[a collision-limit estimate on ωB97M(2)//PBE0-D3(BJ)] gas-phase reaction GeHF3 → GeHF2 + F (remark: not checked against measurements): log10 of an upper bound on the high-pressure rate constant in s⁻¹ at 200 °C = -41.2, log10 of an upper bound on the high-pressure rate constant in s⁻¹ at 300 °C = -30.9, log10 of an upper bound on the high-pressure rate constant in s⁻¹ at 400 °C = -23.7
[r2SCAN on r2SCAN+rVV10 geometries] free-standing (100) slab of tetragonal (P42/nmc) ZrO2 with 8 cation layers, indices based on a 3.6 × 3.6 × 5.2 Å unit cell, 2×1 in-plane supercell, no adsorbates (remark: not checked against measurements; the film left that phase as it relaxed, and what it became depends on the search): slab energy in excess of the bulk crystal divided by the total area of both surfaces = 1.311 J/m2, relative energy ΔE referenced to monoclinic P21/c bulk = 462.4 meV per cation, absolute vacuum-level difference between the two surfaces = 0.00 eV
[HSE] V_Si near the SiO2/Si0.75Ge0.25(001) interface (Si0.75Ge0.25 pseudomorphic to Si), 0.6 Å from interface 2 on the Si0.75Ge0.25 side, at a site with 2 O and 2 Si nearest neighbours (remark: one site in one model; one charge is only metastable; includes a wider rearrangement of the stack; not converged with the cell's size; this method missed its lab check): E(0/-1) − EV, with EV of amorphous SiO2 = 5.99 eV, Ec − E(0/-1), amorphous SiO2 = 1.48 eV, defect transition level (0/-2) above EV of Si0.75Ge0.25 = 1.18 eV, E_CBM(Si0.75Ge0.25) − ε(0/-2) = -0.27 eV, E(0/-2) − EV, with EV of amorphous SiO2 = 5.57 eV, Ec − E(0/-2), amorphous SiO2 = 1.91 eV
[RPBE//r2SCAN+rVV10] hydroxylated bixbyite In2O3 (111) slab, 3.4 bridging OH per nm², 1.1 OH per nm² replaced by F, reaction OH(surface) + 1/2 F2(g) → F(surface) + 1/2 O2(g) + 1/2 H2(g), cell area 1.78 nm² (remark: not checked against measurements): mean ΔE_rxn from zero up to this coverage = -0.82 eV
[binary-encounter-Bethe (BEB) theory on Hartree-Fock orbitals with an ωB97M-V threshold] gaseous Si2H6, name: disilane (remark: not checked against measurements): electron-impact ionisation rate coefficient for Maxwellian electrons at kT = 2 eV = 1.9e-16 m³/s, electron-impact ionisation rate coefficient for Maxwellian electrons at kT = 3 eV = 1.8e-15 m³/s, electron-impact ionisation rate coefficient for Maxwellian electrons at kT = 5 eV = 1.3e-14 m³/s, electron-impact ionisation rate coefficient for Maxwellian electrons at kT = 10 eV = 6.8e-14 m³/s
[HSE06-D3(BJ)//r2SCAN+rVV10 with a CCSD(T) cluster correction] Si(110) with H termination away from the reaction site, reaction B(CH3)3(g) → B(CH3)2* + CH3* (dissociative adsorption) at two bonded surface atoms (bare Si and bare Si), surface supercell of 1.25 nm² (remark: r2SCAN+rVV10 missed its lab check on barriers): forward reaction barrier from the adsorbed state = 0.31 eV, TS energy vs. separated reactants = -0.06 eV, energy barrier of the reverse step = 1.96 eV, overall energy barrier (largest rise from any state to a later one) = 0.31 eV
[r2SCAN+rVV10 with HSE06 band edges + a hydrogenic model with r2SCAN's band mass] 1T-HfS2 (space group P-3m1), Sc on Hf's site, in the growth that favours it most, with chemical potentials relative to the elements of -5.31 eV for Sc and -5.1 eV for Hf (remark: not checked against measurements): defect formation energy at the valence band maximum (q = 0) = 1.12 eV
[rev-vdW-DF2] CH3OH* → CH3* + OH* on Si-terminated tetragonal WSi2(112) (remark: not checked against measurements): ΔE_rxn (species adsorbed separately) = -2.29 eV
[HSE06-D3(BJ)//r2SCAN+rVV10] Mo native oxide, modeled as a-MoO3 with 4.1 OH/nm², reaction O-H* + MoO2Cl2 → O-MoO2Cl* + HCl at a full inhibitor layer of 3-hexyne (bound by hexyne + H* → C6H11*; 2.7 per nm²), less one molecule per cell,, supercell area of 1.46 nm² (remark: not checked against measurements; one patch of a glass that a learned potential made): reaction energy from the separated reactants to the separated products = 0.67 eV
[PBE0-D3(BJ) on r2SCAN+rVV10 geometries] amorphous C96H54 (a-C:H, [H] = 36 at.%), one triplet O2 molecule, site of lowest insertion energy in one supercell, nearest atom of the unperturbed glass 2.88 Å from its center, tightest contact O–H 2.67 Å (remark: not checked against measurements; the glass is a bond-switching model; the search can miss sites where the gas takes an electron or reacts; another electronic state may be lower): ΔE_sol (free gas → dissolved state, negative if exothermic) = -0.24 eV
[PBE0-D3(BJ)] the gas-phase reaction Ba(iPr-amd)2 + H2O → Ba(OH)(iPr-amd) + HiPr-amd, iPr-amd: N,N'-diisopropylacetamidinato (remark: not checked against measurements; the saddle lies below the separated products; the reactants first form a complex; the barrier from the reactants' complex may be much higher): single-step enthalpy barrier at 298 K from separated reactants = -72.1 kJ mol⁻¹, entropy of activation at 298 K and 1 bar (elementary step, from separated reactants) = -143 J/(mol K)
[GGA-PBEsol] P21/c ZrO2 with 6.25% of the cations replaced by Gd, charge-balanced by O vacancies at 1.56% site concentration, polar-phase (001) in-plane lattice, ε∥ = +3%, this phase in its lowest-energy epitaxial orientation, single quasirandom Zr30Gd2O63 supercell (remark: not checked against measurements; 4f levels left out): calculated VBM–CBM gap (counting any defect levels) = 3.67 eV
[optB88-vdW//rev-vdW-DF2] CH/Ir(111) adsorption system (remark: the same calculation in rev-vdW-DF2 missed its lab check): ΔEf [CH4(g)/H2(g) reference] = 0.49 eV
[transition-state theory on PBEsol with r2SCAN+rVV10's prefactor] Co/Cu(111) (single adatom, B step, triangular microfacet) (remark: the same calculation in r2SCAN+rVV10 missed its lab check on barriers): jump rate per path over the step edge to the lower terrace at 25 °C = 5.0 s⁻¹, jump rate per path over the step edge to the lower terrace at 100 °C = 1100 s⁻¹, jump rate per path over the step edge to the lower terrace at 250 °C = 530000 s⁻¹, jump rate per path over the step edge to the lower terrace at 400 °C = 1.6e+07 s⁻¹
[ωB97M-V//ωB97X-D3(BJ)] the gas-phase dissociative ionization e⁻ + RhCp(CO)(SMe2) → RhCp(SMe2) + CO⁺ + 2 e⁻ (remark: not checked against measurements; a ground state's spin is unsure): thermodynamic threshold energy at 0 K = 16.35 eV
[HSE] Ge4Se3S (space group P-1), C at the Se position, alloy with ordered site occupancy, 2i crystallographic site with 3 adjacent germanium atoms, 2.57 Å away on average (remark: may be too deep; a charge may not be stable): (-/2-) level relative to the valence band maximum = 0.45 eV, (-/2-) level's depth below the conduction band minimum = 1.03 eV
[r2SCAN ΔSCF] α-aluminum(III) oxide (space group R-3c), Bi at the Al position, charge 0, atom: O with 3 Al at 1.80 to 1.93 Å, 1 Bi at 2.15 Å and 1 O at 2.30 Å, 2.1 Å from the defect (remark: such values missed their lab check): O 1s XPS chemical shift relative to the defect-free host = -0.61 eV, initial-state contribution to the O 1s core-level shift relative to the perfect crystal = -0.27 eV, core-hole screening component of the oxygen 1s XPS chemical shift vs. the defect-free crystal = -0.34 eV
[r2SCAN ΔSCF on r2SCAN+rVV10 geometries] clean (100)-oriented TiN surface, C atom (bonded to 2 H, O and C) of intact adsorbed EtOH, adsorbed at an areal density of 0.86/nm² (remark: not checked against measurements): initial-state part of the C 1s shift (relative to C bonded to 2 H, O and C in gaseous EtOH, after adding the adsorbate-free surface's work function) = 0.63 eV
[r2SCAN+rVV10] acetone adsorbed on bare W(110), adsorbed as the whole molecule, 0.88 per square nanometre: deformation energy of the surface = 0.21 eV, E(adsorbate in adsorbed geometry) − E(relaxed free adsorbate) = 3.08 eV, interaction term of the adsorption energy, with adsorbate and surface in their deformed geometries = -5.53 eV, non-local dispersion part of the adsorption energy = -0.46 eV
[r2SCAN with half a core hole] amorphous In-Ga-Zn oxide (In:Ga:Zn = 3:1:1), O atom (neighbours Ga at 1.83 Å (which has 4 O), Ga at 2.06 Å (5 O), In at 2.07 Å (5 O)), defect-free, quenched sample 3, 1 eV broadening, energy scale calibrated to ZnO's measured peak (remark: not checked against measurements; a learned potential made the glass): oxygen K-edge photoabsorption cross section at peak 1 of 3 = 0.81 Mb, σ_peak (O K-edge, 2nd of 3 peaks) = 1.11 Mb, O K-edge XANES peak cross-section (peak 3 of 3) = 0.48 Mb
[ωB97X-D3(BJ)] gaseous SnMe2Br2⁺, doublet, cation of: dibromodimethyltin: centre-to-ligand Sn–C distance = 2.096 angstrom, centre-to-ligand Sn–Br distance = 2.540 angstrom, angle Br-Sn-Br = 69 degrees, angle subtended at Sn by Br and C = 109 degrees, angle C-Sn-C = 134 degrees
[HSE06 on r2SCAN+rVV10 geometries] wurtzite GaN with Sc on 50% of the cation sites, with the dopants confined to every second basal plane, stress-free, Ga24Sc24N48 cell (remark: this method missed its lab check): calculated VBM–CBM gap (counting any defect levels) = 3.47 eV
[B2GP-PLYP-D3(BJ)//ωB97X-D3(BJ)] gas-phase dissociative electron attachment e⁻ + MoMe2 → MoMe⁻ + CH3 (remark: not checked against measurements; spin-contaminated): thermodynamic threshold energy at 0 K = 1.87 eV
[HSE06 on r2SCAN geometries] amorphous InGaZnO4 of low density (5.24 g/cm³), O vacancy (charge +1; the missing O was bonded to 1 Ga and 3 Zn; nearest metals Ga at 1.8 Å, Zn at 2.5 Å, Zn at 2.5 Å, Zn at 2.7 Å and Zn at 3.7 Å) (remark: not checked against measurements; a learned potential made the glass; this form is never the stable one in HSE06): In, Ga and H hyperfine-induced ESR width (SD of the full spectrum about its centre) = 106.7 mT, square root of the second central moment of the full EPR spectrum due to In, Ga and H hyperfine interactions without the nucleus contributing most = 9.6 mT, fractional spin participation ratio in a supercell of approximately 170 atoms = 0.022